- Ti3Te4 (#12), (110) slab, 7.1 Å film: MVS electron affinity 4.66 eV
- Ca2Ag6Zn (#164), point defect Ni_{Ag}, 1 in 18: PET-OMat-S (machine-learned potential) substitution energy 0.41 eV
- LaSc2Ga4 (#71), (100) slab, 8.1 Å film: r²SCAN vacuum work function 3.72 eV
- Mg14InSn (#123), point defect v_{Mg}^{×} (site 1 of 5), 32-atom cell: PBEsol (remark: doubtful) density of states within about 0.4 eV of the Fermi energy 0.398 states/eV per atom
- CaAlAsO (#186), (11-20) slab, 3.9 Å film: HSE06 surface energy σ 0.73 J/m^2
- In2B2PAs3 (#8), point defect v_{As}^{×} (next to 2 B), 32-atom cell, from the pure elements: HSE06 (remark: doubtful: it includes the strain energy of another functional's geometry) energy of formation 0.99 eV
- Sn2PtS6 (#148), two-dimensional crystal, 2 layers: LDA ionization potential 6.74 eV
- Sb6S4Te5 (#8), two-dimensional crystal, 2 layers: LDA (remark: doubtful) ionization potential 5.10 eV